Calculations on Al substituting for Sn in ZnSnSb2 in I-42d (25% Al) with LDA yield a computed energy gap between occupied and unoccupied states of 0.000 eV. With HSEsol, we obtain for a neutral Si vacancy (site 5 of 9) in SnSi9 in Cm (30-atom cell) (remark: doubtful: the moment doesn't fit the electron count, so bands are partly filled on this k-mesh) a computed energy gap between occupied and unoccupied states of 0.000 eV, a total spin magnetic moment of the cell of 1 Bohr magnetons and a highest spin moment of any atom of 0.108 Bohr magnetons. With HSE06, we obtain for a Cl-for-Se substitution in a sheet of MoSSe (x_Cl = 12.5%) a computed energy gap between occupied and unoccupied states of 0.908 eV, a total spin magnetic moment of the cell of 1 Bohr magnetons and a highest spin moment of any atom of 0.785 Bohr magnetons. With LDA, we obtain for a neutral Fe vacancy in grattarolaite (Fe3PO7) (33-atom host supercell) (remark: not the ground state) a computed energy gap between occupied and unoccupied states of 0.000 eV. Calculations on CuAu-ordered InGaSb2 in P-4m2 with r2SCAN yield a computed energy gap between occupied and unoccupied states of 0.000 eV. With r2SCAN, we obtain for Sn3SeTe2 in P-3m1 (remark: doubtful: the k-points may have missed a band edge, or a crossing of bands) a computed energy gap between occupied and unoccupied states of 0.068 eV. Calculations on a Ge-for-Ga substitution in GaNO4 in I-4 (substituted fraction x = 1/4) with HSE06@PBE yield a computed energy gap between occupied and unoccupied states of 2.900 eV, a total spin magnetic moment of the cell of 1 Bohr magnetons and a highest spin moment of any atom of 0.236 Bohr magnetons. Calculations on a F-for-O substitution in Al6O in R-3m (substituted fraction x = 1/4) with LDA yield a computed energy gap between occupied and unoccupied states of 0.000 eV. Calculations on a Bi-for-Ge substitution in beta-trigermanium tetranitride in P6_3/m (substituted fraction x = 1/12) with PBEsol yield a computed energy gap between occupied and unoccupied states of 0.000 eV. Calculations on a Sb-for-S substitution (site 2 of 3) in Mg7S6Se in Imm2 (x_Sb = 16.7%) with LDA yield a computed energy gap between occupied and unoccupied states of 0.000 eV. Calculations on In5PAs4 in Cm with LDA yield a computed energy gap between occupied and unoccupied states of 0.000 eV. Calculations on a Ge-for-Pb substitution in Sn3PbSe4 in Pm-3m (substituted fraction x = 1/4) with rev-vdW-DF2 yield a computed energy gap between occupied and unoccupied states of 0.000 eV. With PBE+D4, we obtain for a neutral Al-on-Sb antisite in In3AlAs3Sb in R3m (32-atom cell) a computed energy gap between occupied and unoccupied states of 0.000 eV. Calculations on N substituting for S (3-fold site) in Sr2MgB2S6 in C2/m (1 in 18) with PBE0 yield a computed energy gap between occupied and unoccupied states of 2.625 eV, a total spin magnetic moment of the cell of 1 Bohr magnetons and a highest spin moment of any atom of 0.383 Bohr magnetons. Calculations on SnSi3Ge4 in P1 with rev-vdW-DF2 yield a computed energy gap between occupied and unoccupied states of 0.000 eV. Calculations on a Si-for-Al substitution (site 4 of 6) in Al8As7Bi in Pmm2 (substituted fraction x = 1/16) with PBEsol yield a computed energy gap between occupied and unoccupied states of 0.000 eV. Calculations on neutral Ca on the Cu site in CaCuF4 in I4/mcm (24-atom host supercell) with PBE (remark: doubtful) yield a computed energy gap between occupied and unoccupied states of 0.766 eV. Calculations on GaAl2Sb2As in P3m1 with RPBE+D3 yield a computed energy gap between occupied and unoccupied states of 0.181 eV. With r²SCAN+rVV10, we obtain for a neutral Mo vacancy (site 2 of 2) in W2Mo2S5Se3 in P3m1 (36-atom host supercell) a computed energy gap between occupied and unoccupied states of 0.000 eV. Calculations on a neutral Sb vacancy in pyrochlore sodium metaantimonate (40-atom host supercell) with HSE06@PBE yield a computed energy gap between occupied and unoccupied states of 1.335 eV, a total spin magnetic moment of the cell of 5 Bohr magnetons and a highest spin moment of any atom of 0.435 Bohr magnetons. Calculations on neutral Li in an interstitial position in SnSiGe2 in Pm (24-atom host supercell) with AM05 yield a computed energy gap between occupied and unoccupied states of 0.000 eV. Calculations on a Sb-for-Mg substitution in MgZnSiO4 in Imma (substituted fraction x = 1/4) with HSE06@PBE yield a computed energy gap between occupied and unoccupied states of 1.308 eV, a total spin magnetic moment of the cell of 1 Bohr magnetons and a highest spin moment of any atom of 0.241 Bohr magnetons. Calculations on neutral Cu in an interstitial position in Cs2SiF6 (caesium hexafluorosilicate) in Fm-3m (36-atom host supercell) with HSE06+D3(BJ) yield a computed energy gap between occupied and unoccupied states of 1.665 eV, a total spin magnetic moment of the cell of 1 Bohr magnetons and a highest spin moment of any atom of 0.340 Bohr magnetons. With PW91, we obtain for neutral Te on the Na site in NaSbTe2 in R-3m (28-atom host supercell) a computed energy gap between occupied and unoccupied states of 0.000 eV. Calculations on a neutral O vacancy (3-fold site) in Mn2V2O7 in C2/m (33-atom cell) with PBEsol yield a computed energy gap between occupied and unoccupied states of 0.000 eV. With PBEsol+D3, we obtain for neutral H in an interstitial position in gray selenium (Se) (27-atom host supercell) a computed energy gap between occupied and unoccupied states of 0.000 eV. With HSE06+D3(BJ), we obtain for a Zr-for-La substitution (6-fold site) in La4Ti3O12 in R-3 (substituted fraction x = 1/8) (remark: doubtful: the step to a band edge, which was taken from another method's bands, may not hold here) a computed energy gap between occupied and unoccupied states of 0.000 eV. Calculations on Zn5HgSe2Te4 in P3m1 with PBE yield a computed energy gap between occupied and unoccupied states of 0.000 eV. Calculations on Ge substituting for N (site 1 of 4) in YSc2N3 in P2/m (16.7% Ge) with LDA yield a computed energy gap between occupied and unoccupied states of 0.000 eV. With HSE06, we obtain for a neutral native O interstitial in CuCrO2 (copper(I) chromite) in C2/m (32-atom host supercell) a computed energy gap between occupied and unoccupied states of 1.227 eV, a total spin magnetic moment of the cell of 2 Bohr magnetons and a highest spin moment of any atom of 2.887 Bohr magnetons. With PBEsol, we obtain for an isolated sheet of SnGeBi4Se4Te4 a computed energy gap between occupied and unoccupied states of 0.147 eV. With HSE06, we obtain for N substituting for O (site 1 of 4) in Li2SrNb2O7 in Cmcm (1 in 14) a computed energy gap between occupied and unoccupied states of 1.037 eV, a total spin magnetic moment of the cell of 1 Bohr magnetons and a highest spin moment of any atom of 0.514 Bohr magnetons.